Computed values

tetragonal (P4mm) PbTiO$_3$(001) sandwiched between short-circuited Cr(001) electrodes, 16 cation planes thick, ending in TiO2 below and PbO above, bcc Cr strained to fit the film, abrupt single-domain model, polarized toward the top interface, planes counted from the interface that the polarization points away from | r2SCAN+rVV10 (remark: not checked against measurements) | electronic density of states D(E$_F$) in cation layer 7: 0.00038 per eV per cation | electronic density of states D(E$_F$) in cation layer 8: 6e-05 per eV per cation | electronic density of states D(E$_F$) in cation layer 9: 0.0038 per eV per cation | electronic density of states D(E$_F$) in cation layer 10: 0.00033 per eV per cation | electronic density of states D(E$_F$) in cation layer 11: 0.027 per eV per cation | electronic density of states D(E$_F$) in cation layer 12: 0.0014 per eV per cation
a shorted capacitor of polar (Pca21) Hf0.5Zr0.5O2 (001) between Si-ended CoSi2(001) electrodes, 8 cation planes thick, ordered alloy, fluorite-type CoSi2 strained to fit the film, abrupt single-domain model, polarization counted from cubic fluorite, with 1/2 O added for each outermost cation at its top interface, polarized toward the top interface, planes counted from the interface that the polarization points away from | r2SCAN+rVV10 (remark: not checked against measurements; the electrode is strained by up to 5.1%) | electronic density of states D(E$_F$) in cation layer 7: 0.0057 per eV per cation | electronic density of states D(E$_F$) in cation layer 8: 0.091 per eV per cation
a shorted capacitor of wurtzite Al0.67Sc0.33N (0001) between Al(111) electrodes, 8 cation planes thick, ordered alloy with zigzag chains of the rarer cation, fcc Al strained to fit the film, abrupt single-domain model, polarized from bottom to top, with one N vacancy in the layer of cation plane 2 from the bottom, one per 55 Å², neutral cell, planes counted from the interface that the polarization points away from | r2SCAN+rVV10 (remark: not checked against measurements; an electrode reconstructed) | electronic density of states D(E$_F$) in cation layer 7: 0.0078 per eV per cation | electronic density of states D(E$_F$) in cation layer 8: 0.053 per eV per cation
a shorted capacitor of polar (Pca21) Hf0.5Zr0.5O2 (001) between O-ended RuO2(100) electrodes, 8 cation planes thick, ordered alloy, rutile RuO2 strained to fit the film, abrupt single-domain model, polarization counted from cubic fluorite, with 1/2 O removed for each outermost cation at its top interface, polarized toward the top interface, polarity named as it started, planes counted from the interface that the polarization points away from | r2SCAN+rVV10 (remark: not checked against measurements; the film didn't stay uniform, so its phase and any polarization are only the starting ones; the relaxation didn't fully converge; an electrode reconstructed) | electronic density of states D(E$_F$) in cation layer 7: 0.0020 per eV per cation | electronic density of states D(E$_F$) in cation layer 8: 0.036 per eV per cation
shorted metal-ferroelectric-metal structure of Pca2_1 Hf$_{0.5}$Zr$_{0.5}$O$_2$(001) with Ti-terminated TiN(111) as top and bottom electrodes, 8 cation planes thick, ordered alloy, rock-salt TiN strained to fit the film, abrupt single-domain model, polarization counted from cubic fluorite, with Ta in place of all the outermost cations and 1/2 O added for each outermost cation at its top interface, polarized toward the top interface, planes counted from the interface that the polarization points away from | r2SCAN+rVV10 (remark: not checked against measurements) | electronic density of states D(E$_F$) in cation layer 7: 0.014 per eV per cation | electronic density of states D(E$_F$) in cation layer 8: 0.28 per eV per cation
shorted thin-film capacitor of wurtzite-structured Zn$_{0.67}$Mg$_{0.33}$O(0001) with V-terminated VN(111) as top and bottom electrodes, 8-cation-plane film, zigzag-chain ordered alloy, rock-salt VN electrodes strained in-plane to match the film, single domain, plane 1 at the interface that P points away from | r2SCAN+rVV10 (remark: not checked against measurements; an electrode reconstructed; an interface reacted) | electronic density of states D(E$_F$) in cation layer 7: 0.040 per eV per cation | electronic density of states D(E$_F$) in cation layer 8: 0.076 per eV per cation